Calculations on an N atom (in C2H6N; bonded to 2 C, and to 2 Ta of the surface) of the adsorbed product of the step Ti(NMe2)4 → Ti(NMe2)3* + NMe2* on bare (110)-oriented tantalum surface (θ = 0.81 nm⁻²) with r2SCAN+rVV10 (remark: the product may have lower forms) yield a distance from N to its nearest bonded C neighbour of 1.47 Å, a maximum bond distance r_max(N–C) of 1.48 Å, a min. N-Ta bond length (to surface) of 2.24 Å, a longest N–Ta bond length to the surface of 2.25 Å and a z − z(top heavy atom of the adsorbate-free surface) of 1.9 Å. Calculations on an N atom (in C8H17Cu2N2; bonded to 2 C and Cu; one of 2 alike) of the adsorbed product of the step O-H* + [Cu(iPr-amd)]2 → O-Cu2(iPr-amd)* + HiPr-amd (iPr-amd = N,N'-diisopropylacetamidinato) on hydroxylated α-Al2O3(0001) termination with 15.3 μ-OH/nm² (θ = 0.73 nm⁻²) with r2SCAN+rVV10 (remark: the product may have lower forms) yield a distance from N to its nearest bonded C neighbour of 1.33 Å, a maximum bond distance r_max(N–C) of 1.46 Å, a nitrogen–copper bond length of 1.85 Å and a z − z(top heavy atom of the adsorbate-free surface) of 3.6 Å.